amorphous indium-gallium oxide (1:1 In:Ga), O atom (bonded to 2 In and 1 Ga; 3.86 Å from the defect) at interstitial H (charge -1; as a hydroxyl; nearest metals Ga at 2.3 Å, Ga at 2.6 Å, In at 2.6 Å, Ga at 2.6 Å and In at 2.7 Å) by LAK on r2SCAN geometries (remark: such values missed their lab check; a learned potential made the glass; metals trap two of the electrons, and in HSE06 such forms are almost never as stable as charge +1; includes a lasting rearrangement of the glass) -> C_Q (e²qQ/h) of ¹⁷O 4.94 MHz
In-Ga-Zn oxide (amorphous, 2:3:1 metal atomic ratio), O atom (bonded to 1 In, 2 Ga and 1 Zn; 3.64 Å from the defect) at interstitial H (charge +1; as a hydroxyl; nearest metals Ga at 2.5 Å, In at 2.7 Å, In at 2.9 Å, Zn at 3.1 Å and Ga at 3.1 Å) by HSE06 on r2SCAN geometries (remark: such values missed their lab check; a learned potential made the glass; the sign means little, as η is near 1) -> C_Q (e²qQ/h) of ¹⁷O -1.48 MHz
In-Ga-Zn oxide (amorphous, 10:1:1 metal atomic ratio), O atom (bonded to 3 In and 1 Ga at 1.87 to 2.44 Å), melt-quench model no. 7, without defects by DFT (r2SCAN) (remark: such values missed their lab check; a learned potential made the glass) -> C_Q (e²qQ/h) of ¹⁷O 3.40 MHz, electric field gradient asymmetry parameter 0.42
amorphous In-Ga-Zn oxide (In:Ga:Zn = 1:3:6), O atom (bonded to 1 Ga and 3 Zn; 3.57 Å from the defect) at an O vacancy with one H 3.6 Å away (charge -1; as H on metal; the missing O was bonded to 4 Zn; the metals nearest to the vacant site are Zn at 1.6 Å, In at 1.6 Å, Zn at 1.9 Å, Zn at 3.3 Å and Zn at 3.5 Å) by LAK on r2SCAN geometries (remark: such values missed their lab check; a learned potential made the glass; metals trap two of the electrons, and in HSE06 such forms are almost never as stable as charge +1) -> C_Q (e²qQ/h) of ¹⁷O 1.68 MHz
amorphous gallium-zinc oxide (2:1 Ga:Zn), O atom (bonded to 2 Ga and 1 Zn; 3.19 Å from the defect) at interstitial H (charge -1; as H on metal; nearest metals Zn at 1.6 Å, Ga at 1.9 Å, Ga at 2.9 Å, Ga at 2.9 Å and Ga at 3.0 Å) by DFT (r2SCAN) (remark: such values missed their lab check; a learned potential made the glass; usually not the lowest form at this charge) -> C_Q (e²qQ/h) of ¹⁷O 5.55 MHz, electric field gradient asymmetry parameter 0.46
In-Ga-Zn oxide (amorphous, 2:1:3 metal atomic ratio), O atom (bonded to 1 In, 1 Ga and 2 Zn; 2.84 Å from the defect) at an O vacancy holding one H (charge +1; as H on metal; the missing O was bonded to 2 In, 1 Ga and 1 Zn; nearest metals Ga at 1.7 Å, In at 2.2 Å, In at 2.5 Å, Zn at 2.5 Å and Ga at 3.2 Å) by HSE06 on r2SCAN geometries (remark: such values missed their lab check; a learned potential made the glass; the sign means little, as η is near 1) -> C_Q (e²qQ/h) of ¹⁷O 2.14 MHz
In-Ga-Zn oxide (amorphous, 5:1:6 metal atomic ratio), O atom (bonded to 3 In and 1 Ga; 3.58 Å from the defect) at an O vacancy holding two H (charge 0; as two H on metals; the missing O was bonded to 1 In and 2 Zn; nearest metals Zn at 1.9 Å, In at 2.1 Å, Zn at 2.1 Å, Zn at 2.8 Å and Zn at 3.0 Å) by LAK on r2SCAN geometries (remark: such values missed their lab check; a learned potential made the glass; includes a lasting rearrangement of the glass) -> C_Q (e²qQ/h) of ¹⁷O -1.71 MHz
amorphous In-Ga-Zn oxide (In:Ga:Zn = 3:1:1), O atom (bonded to 3 In and 1 Ga at 1.86 to 2.54 Å), defect-free, quenched sample 8 by DFT (r2SCAN) (remark: such values missed their lab check; a learned potential made the glass) -> C_Q (e²qQ/h) of ¹⁷O 3.78 MHz, electric field gradient asymmetry parameter 0.88
amorphous In2O3, O atom (bonded to 4 In; 2.96 Å from the defect) at an O vacancy (charge +2; the missing O was bonded to 3 In; nearest metals In at 2.0 Å, In at 2.1 Å, In at 2.2 Å, In at 3.4 Å and In at 3.6 Å) by LAK on r2SCAN geometries (remark: such values missed their lab check; a learned potential made the glass) -> C_Q (e²qQ/h) of ¹⁷O -3.63 MHz
a-Ga2O3, O atom (bonded to 3 Ga; 2.76 Å from the defect) at an O vacancy holding two H (charge +2; as one H on metal and a hydroxyl; the missing O was bonded to 3 Ga; nearest metals Ga at 1.9 Å, Ga at 2.3 Å, Ga at 2.5 Å, Ga at 2.7 Å and Ga at 2.9 Å) by DFT (r2SCAN) (remark: such values missed their lab check; a learned potential made the glass) -> C_Q (e²qQ/h) of ¹⁷O 4.71 MHz, electric field gradient asymmetry parameter 0.37
amorphous In-Zn oxide (In:Zn = 2:1), O atom (bonded to 3 In and 1 Zn; 3.23 Å from the defect) at an O vacancy (charge +2; the missing O was bonded to 2 In and 1 Zn; nearest metals In at 2.4 Å, Zn at 2.6 Å, In at 2.8 Å, In at 3.0 Å and In at 3.1 Å) by LAK on r2SCAN geometries (remark: such values missed their lab check; a learned potential made the glass) -> C_Q (e²qQ/h) of ¹⁷O 1.92 MHz
amorphous indium-zinc oxide (5:1 In:Zn), O atom (bonded to 3 In and 1 Zn; 3.07 Å from the defect) at an O vacancy holding two H (charge 0; as two H on metals; the missing O was bonded to 3 In; nearest metals In at 1.8 Å, In at 2.2 Å, In at 2.3 Å, In at 3.1 Å and In at 3.3 Å) by DFT (r2SCAN) (remark: such values missed their lab check; a learned potential made the glass; includes a lasting rearrangement of the glass; the sign means little, as η is near 1) -> C_Q (e²qQ/h) of ¹⁷O -2.90 MHz, electric field gradient asymmetry parameter 0.90
amorphous indium-gallium oxide (3:1 In:Ga), O atom (bonded to 2 In and 1 Ga; 3.73 Å from the defect) at an O vacancy (charge 0; the missing O was bonded to 4 In; nearest metals In at 1.8 Å, In at 2.0 Å, In at 2.4 Å, In at 2.6 Å and In at 3.3 Å) by DFT (r2SCAN) (remark: such values missed their lab check; a learned potential made the glass; it may ionize in a larger cell) -> C_Q (e²qQ/h) of ¹⁷O 5.26 MHz, electric field gradient asymmetry parameter 0.57
amorphous gallium-zinc oxide (1:1 Ga:Zn), O atom (bonded to 1 Ga and 2 Zn; 3.13 Å from the defect) at an O vacancy holding one H (charge +1; as H on metal; the missing O was bonded to 1 Ga and 3 Zn; nearest metals Zn at 2.0 Å, Zn at 2.0 Å, Ga at 2.1 Å, Zn at 2.1 Å and Ga at 3.2 Å) by DFT (r2SCAN) (remark: such values missed their lab check; a learned potential made the glass) -> C_Q (e²qQ/h) of ¹⁷O 4.51 MHz, electric field gradient asymmetry parameter 0.71
amorphous gallium-zinc oxide (1:2 Ga:Zn), O atom (bonded to 1 Ga and 3 Zn; 3.02 Å from the defect) at an O vacancy holding one H (charge +1; as H on metal; the missing O was bonded to 1 Ga and 2 Zn; nearest metals Ga at 1.8 Å, Zn at 1.9 Å, Zn at 2.6 Å, Zn at 3.4 Å and Ga at 3.4 Å) by LAK on r2SCAN geometries (remark: such values missed their lab check; a learned potential made the glass; the sign means little, as η is near 1) -> C_Q (e²qQ/h) of ¹⁷O 2.29 MHz
amorphous gallium-zinc oxide (1:5 Ga:Zn), O atom (bonded to 1 Ga and 3 Zn; 3.15 Å from the defect) at interstitial H (charge +1; as a hydroxyl; nearest metals Zn at 2.3 Å, Zn at 2.4 Å, Zn at 2.4 Å, Ga at 2.6 Å and Zn at 3.1 Å) by HSE06 on r2SCAN geometries (remark: such values missed their lab check; a learned potential made the glass; includes a lasting rearrangement of the glass) -> C_Q (e²qQ/h) of ¹⁷O 3.75 MHz